GdNi2Ge2 (I4/mmm): theory against experiment

Lattice constant a
- measured: 4.063 Å (CeAl2Ga2 type)
- calculated, DFT (PBE): 4.098 Å
- calculated, DFT (PBEsol): 4.032 Å

Lattice constant c
- measured: 9.783 Å (CeAl2Ga2 type)
- calculated, DFT (PBEsol): 9.718 Å
- calculated, DFT (PBE): 9.839 Å